DFT results

[r2SCAN] MnScGaS4 (Pnma), (121) surface: IP = 5.8 eV
[r2SCAN] CuGa (R3): crystallographic density D_x = 8.11 g/cm^3, cohesive energy per atom = 3.40 eV per atom, N(E_F) = 0.212 per eV per atom
[r2SCANh] monoclinic LiNb3O5F6 (#15): calculated energy band gap = 4.6 eV
[r2SCAN+U] CuBe4O5 (P-4m2): bulk modulus B = 212 GPa
[HSE06] monoclinic Nd(OH)2F (#11) (remark: 4f levels left out): calculated energy band gap = 6.4 eV
[r2SCAN] cubic ScAuSi (#216), (110) facet: work function = 3.5 eV
[r2SCAN+rVV10] orthorhombic GeAsTe (#52), temperature: 300: c-axis κ_lat at room temperature from first-principles Boltzmann transport (r²SCAN) = 0.54 W/(m·K)
[r2SCAN+rVV10] hexagonal Mg3BiN (#194), temperature: 300: c-axis κ_lat at room temperature from first-principles Boltzmann transport (r²SCAN) = 4.02 W/(m·K)
[r2SCANh, of the electrons alone, at long wavelengths] trigonal MgGa(CN2)N (#156): n_max − n_min = 0.172, RI = 1.940
[r2SCAN+rVV10] IrBe2 (Fddd): atomic volume = 10 A^3/atom
[r2SCAN+U] tetragonal KPb2Mg2V3O12 (#142): bulk modulus B = 99 GPa
[r2SCAN] monoclinic TbFe4As3 (#12): atomic volume = 17 A^3/atom